{"formula": "ScBr3", "case": "Te substituting for Br in a sheet, 1 in 24", "xc": "HSE06", "remark": "doubtful: it includes the strain energy of another functional's geometry", "ΔE_sub [eV]": 2.52}
{"formula": "triclinic Sr2ZnAsBi", "sg": "P-1", "case": "Ca atom occupying a Sr lattice site (3-fold site), substituted fraction x = 1/12", "xc": "vdW-DF-cx", "remark": "doubtful: it includes the strain energy of another functional's geometry", "ΔE_sub [eV]": 0.22}
{"formula": "lonsdaleite silicon", "case": "substitutional W, substituted fraction x = 1/36", "xc": "r²SCAN", "remark": "doubtful: it includes the strain energy of another functional's geometry", "ΔE_sub [eV]": 3.70}
{"formula": "triclinic BiTeO4", "sg": "P1", "case": "I atom occupying a Te lattice site (3-fold site), substituted fraction x = 1/8", "xc": "r²SCAN", "ΔE_sub [eV]": 3.99}
{"formula": "cubic Pt7Cu", "sg": "Fm-3m", "case": "In atom occupying a Cu lattice site, substituted fraction x = 1/4", "xc": "PBEsol", "remark": "doubtful", "ΔE_sub [eV]": -1.09}
{"formula": "sphalerite zinc telluride", "case": "Hf atom occupying a Zn lattice site, substituted fraction x = 1/16", "xc": "PBEsol", "ΔE_sub [eV]": 1.99}
{"formula": "monoclinic Nb3WSeTe7", "sg": "Cm", "case": "Ta atom occupying a Nb lattice site (site 2 of 3), substituted fraction x = 1/9", "xc": "BEEF-vdW", "remark": "doubtful: it includes the strain energy of another functional's geometry", "ΔE_sub [eV]": 0.37}
{"formula": "tetragonal lithium bromide", "sg": "P42/mnm", "case": "Te atom occupying a Br lattice site, substituted fraction x = 1/16", "xc": "PET-OMat-S (machine-learned potential)", "ΔE_sub [eV]": 3.10}
{"formula": "tetragonal Au15AgIn4", "sg": "P4/mmm", "case": "Al atom occupying an In lattice site (site 2 of 2), substituted fraction x = 1/8", "xc": "MACE-MPA-0 (machine-learned potential)", "remark": "doubtful: this method may have relaxed the cell to another structure than the given one", "ΔE_sub [eV]": -0.30}
{"formula": "NaCl-type indium monotelluride", "case": "Ag atom occupying an In lattice site, substituted fraction x = 1/16", "xc": "LDA", "remark": "doubtful: it includes the strain energy of another functional's geometry", "ΔE_sub [eV]": 0.63}
{"formula": "TiWMoAl9", "sg": "Fmm2", "case": "Si substituting for Al (next to 8 Al, 1 Mo, 1 Ti and 2 W), 1 in 27", "xc": "r²SCAN+SOC", "ΔE_sub [eV]": 0.70}
{"formula": "hexagonal gallium telluride", "sg": "P63/mmc", "case": "In atom occupying a Te lattice site, substituted fraction x = 1/16", "xc": "r²SCAN+rVV10", "remark": "doubtful: it includes the strain energy of another functional's geometry", "ΔE_sub [eV]": 2.33}
{"formula": "L12 titanium trialuminide", "sg": "Pm-3m", "case": "Cd atom occupying a Ti lattice site, substituted fraction x = 1/8", "xc": "PET-OMAD-S (machine-learned potential)", "ΔE_sub [eV]": 2.21}
{"formula": "tetragonal Nb3Al5", "sg": "P4/mmm", "case": "Pb atom occupying an Al lattice site (next to 6 Al and 6 Nb), substituted fraction x = 1/20", "xc": "r²SCAN-L", "remark": "doubtful: it includes the strain energy of another functional's geometry", "ΔE_sub [eV]": 2.34}
{"formula": "Pt2Ag3", "sg": "R-3m", "case": "Cd substituting for Ag (next to 6 Ag and 6 Pt), 1 in 21", "xc": "optB86b-vdW", "remark": "doubtful: it includes the strain energy of another functional's geometry", "ΔE_sub [eV]": -0.53}
{"formula": "trigonal Zn3S2Se", "sg": "P3m1", "case": "Bi atom occupying a Se lattice site, substituted fraction x = 1/4", "xc": "PET-OMat-S (machine-learned potential)", "ΔE_sub [eV]": 2.98}